crystal	case	method	remark	result
RhCl adsorbed on Rh(111) precovered with 3.0 Cl per nm²	1.01 nm² cell	rev-vdW-DF2	this method missed its lab check on clean surfaces	ΔEf (vs. Rh(s), HCl(g), H2(g)) 0.29 eV; coverage-induced change in adsorption energy from the clean surface (positive if weaker) 0.06 eV
N on O's site in amorphous InGaZnO4	at an O site originally bonded to Zn at 1.96 Å, In at 2.03 Å, In at 2.08 Å, Fermi level at the conduction band minimum, against ½N2 and ½O2	HISS	a learned potential made the glass; not checked against measurements, and a related check on crystals missed; one site in one model	defect formation energy, q = +1 6.50 eV; defect formation energy, q = -1 4.04 eV
interstitial water molecule (undissociated or as an OH pair) in a-In2O3	at a site beside a void where it rests at charge 0 as two hydroxyls, with O bonded to In at 2.14 Å, In at 2.21 Å, In at 2.64 Å, and O bonded to In at 2.25 Å, In at 2.29 Å, In at 2.30 Å, Fermi level at the conduction band minimum, against water vapour	DD-PBE0	a learned potential made the glass; not checked against measurements, and a related check on crystals missed; without dispersion; one site in one model; includes a lasting rearrangement of the glass	defect formation energy, q = 0 -1.37 eV
CH on CO-precovered Ru(0001) (3.9 CO/nm²)	1.02 nm² cell	RPBE//rev-vdW-DF2	the same calculation in rev-vdW-DF2 missed its lab check on clean surfaces	E_form using CH4 gas and H2 gas as references 1.06 eV; coverage-induced change in adsorption energy from the clean surface (positive if weaker) 0.19 eV
Mo(CO)2 on CO-precovered Mo(110) (8.9 CO/nm²)	1.12 nm² cell	rev-vdW-DF2	this method missed its lab check on clean surfaces; an adsorbed state may be short-lived	formation energy ΔEf with respect to solid molybdenum and gaseous CH4, H2O and H2 3.12 eV; coverage-induced change in adsorption energy from the clean surface (positive if weaker) 1.14 eV
CH2NC(CH3)NC on the (111) surface of iridium	-	r2SCAN+rVV10//rev-vdW-DF2	the same calculation in rev-vdW-DF2 missed its lab check	formation energy E_f with respect to gaseous CH4, NH3 and H2 4.43 eV